Calculated properties

interstitially dissolved N at the Σ3 (111)[1-10] symmetric tilt grain boundary in CsCl-type NiAl (solute concentration per unit boundary area: 1.76 nm⁻²) was studied in DFT (PBEsol) (remark: not checked against measurements), where its most-stable-site segregation energy, bulk NiAl same-site reference, negative when bound equals -1.16 eV.